## rhodium monosilicide (RhSi) (Pnma), at stoichiometry
PBEsol + transition-state theory with r2SCAN vibrations results
remark: the same calculation in r2SCAN missed its lab check on diffusion in compounds; a lower path may exist
activation energy for net-transport (non-tracer) diffusion of whole formula units along the c axis at 300 °C: 5.13 eV
log10 of the mass-transport (not tracer) diffusion coefficient of whole formula units in cm²/s at 100 °C along the c axis: -66.1
log10 of the mass-transport (not tracer) diffusion coefficient of whole formula units in cm²/s at 300 °C along the c axis: -41.9
log10 of the mass-transport (not tracer) diffusion coefficient of whole formula units in cm²/s at 400 °C along the c axis: -35.2

## hafnium monosilicide (HfSi) (Pnma), at stoichiometry
r2SCAN + transition-state theory with r2SCAN vibrations results
remark: this method missed its lab check on diffusion in compounds; a lower path may exist
activation energy for net-transport (non-tracer) diffusion of whole formula units along the c axis at 300 °C: 6.09 eV
log10 of the mass-transport (not tracer) diffusion coefficient of whole formula units in cm²/s at 100 °C along the c axis: -81.9
log10 of the mass-transport (not tracer) diffusion coefficient of whole formula units in cm²/s at 300 °C along the c axis: -53.3
log10 of the mass-transport (not tracer) diffusion coefficient of whole formula units in cm²/s at 400 °C along the c axis: -45.3
pre-exponential factor of the net-transport (non-tracer) diffusion coefficient of whole formula units along the c axis: 2 cm²/s
activation volume of the effective mass-transport diffusion coefficient of complete formula units, non-tracer, ∥ c: 1.60 atomic volumes

## calcium monosilicide (CaSi) (Cmcm), at stoichiometry
RPBE + transition-state theory with r2SCAN vibrations results
remark: the same calculation in r2SCAN missed its lab check on diffusion in compounds; a lower path may exist
diffusion activation energy Q in the b direction at 300 °C for net transport of entire formula units (not tracer diffusion): 2.85 eV
log10[Df.u. (cm² s⁻¹)] for net mass transport, not tracer diffusion, at 100 °C, ∥ b: -37.7
log10[Df.u. (cm² s⁻¹)] for net mass transport, not tracer diffusion, at 300 °C, ∥ b: -24.3
log10[Df.u. (cm² s⁻¹)] for net mass transport, not tracer diffusion, at 400 °C, ∥ b: -20.5

## Cu3Al (Pmmn), stoichiometric crystal, with the a axis shorter than b
PBEsol + transition-state theory with r2SCAN vibrations results
remark: the same calculation in r2SCAN missed its lab check on diffusion in compounds; leaves out a mechanism that could be faster; a lower path may exist
diffusion activation energy Q in the b direction at 300 °C for net transport of entire formula units (not tracer diffusion): 2.16 eV
log10[Df.u. (cm² s⁻¹)] for net mass transport, not tracer diffusion, at 100 °C, ∥ b: -30.0
log10[Df.u. (cm² s⁻¹)] for net mass transport, not tracer diffusion, at 300 °C, ∥ b: -19.8
log10[Df.u. (cm² s⁻¹)] for net mass transport, not tracer diffusion, at 400 °C, ∥ b: -17.0

## Al₃Ni (Pnma), 0.2 atomic percent excess nickel
PBEsol + transition-state theory with r2SCAN vibrations results
remark: the same calculation in r2SCAN missed its lab check on diffusion in compounds; leaves out a mechanism that could be faster; a lower path may exist
Ea(Df.u., ∥ a, 300 °C) for net transport of whole formula units, non-tracer: 1.86 eV
log10[Df.u. (cm² s⁻¹)] for net mass transport, not tracer diffusion, at 100 °C, ∥ a: -27.3
log10[Df.u. (cm² s⁻¹)] for net mass transport, not tracer diffusion, at 300 °C, ∥ a: -18.5
log10[Df.u. (cm² s⁻¹)] for net mass transport, not tracer diffusion, at 400 °C, ∥ a: -16.0

## tantalum trialuminide (Al₃Ta) (I4/mmm), Al-rich by 0.2 at.%, D0_22 phase
PBEsol + transition-state theory with r2SCAN vibrations results
remark: the same calculation in r2SCAN missed its lab check on diffusion in compounds; a lower path may exist
activation energy for net-transport (non-tracer) diffusion of whole formula units along the c axis at 300 °C: 5.35 eV
log10 of the mass-transport (not tracer) diffusion coefficient of whole formula units in cm²/s at 100 °C along the c axis: -71.8
log10 of the mass-transport (not tracer) diffusion coefficient of whole formula units in cm²/s at 300 °C along the c axis: -46.5
log10 of the mass-transport (not tracer) diffusion coefficient of whole formula units in cm²/s at 400 °C along the c axis: -39.5

## HfAl (Cmcm), at stoichiometry
r2SCAN + transition-state theory with r2SCAN vibrations results
remark: this method missed its lab check on diffusion in compounds; a lower path may exist
Ea(Df.u., ∥ a, 300 °C) for net transport of whole formula units, non-tracer: 4.81 eV
log10[Df.u. (cm² s⁻¹)] for net mass transport, not tracer diffusion, at 100 °C, ∥ a: -64.5
log10[Df.u. (cm² s⁻¹)] for net mass transport, not tracer diffusion, at 300 °C, ∥ a: -41.8
log10[Df.u. (cm² s⁻¹)] for net mass transport, not tracer diffusion, at 400 °C, ∥ a: -35.5
frequency factor D0 for net diffusion of complete formula units along [100], not tracer diffusion: 3 cm²/s
Va of Df.u. parallel to the a-axis (net-transport diffusivity of whole formula units, not tracer): 0.80 atomic volumes

## titanium disilicide (TiSi₂) (Cmcm), at stoichiometry
PBEsol + transition-state theory with r2SCAN vibrations results
remark: the same calculation in r2SCAN missed its lab check on diffusion in compounds; leaves out a mechanism that could be faster; a lower path may exist
activation energy for net-transport (non-tracer) diffusion of whole formula units along the c axis at 300 °C: 4.38 eV
log10 of the mass-transport (not tracer) diffusion coefficient of whole formula units in cm²/s at 100 °C along the c axis: -57.9
log10 of the mass-transport (not tracer) diffusion coefficient of whole formula units in cm²/s at 300 °C along the c axis: -37.3
log10 of the mass-transport (not tracer) diffusion coefficient of whole formula units in cm²/s at 400 °C along the c axis: -31.5

## Al₃Y (P6₃/mmc), 0.2 atomic percent excess aluminum
PBEsol + transition-state theory with r2SCAN vibrations results
remark: the same calculation in r2SCAN missed its lab check on diffusion in compounds; a lower path may exist
activation energy for net-transport (non-tracer) diffusion of whole formula units along the c axis at 300 °C: 3.47 eV
log10 of the mass-transport (not tracer) diffusion coefficient of whole formula units in cm²/s at 100 °C along the c axis: -48.4
log10 of the mass-transport (not tracer) diffusion coefficient of whole formula units in cm²/s at 300 °C along the c axis: -32.0
log10 of the mass-transport (not tracer) diffusion coefficient of whole formula units in cm²/s at 400 °C along the c axis: -27.5

## ScAl (Pm-3m), at stoichiometry
RPBE + transition-state theory with r2SCAN vibrations results
remark: the same calculation in r2SCAN missed its lab check on diffusion in compounds; a lower path may exist
local Arrhenius slope −kB ∂ln D/∂(1/T) at 300 °C for net-transport, non-tracer D of whole formula units: 2.55 eV
base-10 logarithm of the diffusion coefficient for net transport of the compound as whole formula units, non-tracer, in cm²/s, at 100 °C: -33.6
base-10 logarithm of the diffusion coefficient for net transport of the compound as whole formula units, non-tracer, in cm²/s, at 300 °C: -21.7
base-10 logarithm of the diffusion coefficient for net transport of the compound as whole formula units, non-tracer, in cm²/s, at 400 °C: -18.3

## Al2Ti (Cmmm), 0.2 at.% excess Al, with the a axis shorter than b
PBEsol + transition-state theory with r2SCAN vibrations results
remark: the same calculation in r2SCAN missed its lab check on diffusion in compounds; may not be converged with the cell's size; a lower path may exist
diffusion activation energy Q in the b direction at 300 °C for net transport of entire formula units (not tracer diffusion): 3.04 eV
log10[Df.u. (cm² s⁻¹)] for net mass transport, not tracer diffusion, at 100 °C, ∥ b: -44.6
log10[Df.u. (cm² s⁻¹)] for net mass transport, not tracer diffusion, at 300 °C, ∥ b: -30.4
log10[Df.u. (cm² s⁻¹)] for net mass transport, not tracer diffusion, at 400 °C, ∥ b: -26.4

## dihafnium silicide (Hf₂Si) (I4/mcm), at stoichiometry
r2SCAN + transition-state theory with r2SCAN vibrations results
remark: this method missed its lab check on diffusion in compounds; a lower path may exist
in-plane (basal) diffusion activation energy Q at 300 °C for net transport of entire formula units (not tracer diffusion): 6.31 eV
log10 D of whole formula units (D in cm²/s, net transport, not tracer) at 100 °C, perpendicular to the c axis: -84.1
log10 D of whole formula units (D in cm²/s, net transport, not tracer) at 300 °C, perpendicular to the c axis: -54.4
log10 D of whole formula units (D in cm²/s, net transport, not tracer) at 400 °C, perpendicular to the c axis: -46.1
D0 for net transport of whole formula units (not tracer), ⟂ c: 10 cm²/s
basal-plane activation volume for net diffusive transport of whole formula units (not tracer diffusion): 0.63 atomic volumes